Calculated properties

At the PBEsol level, Ni4MgMnSn2 (P4/mmm) shows a theoretical band gap of 0.0 eV.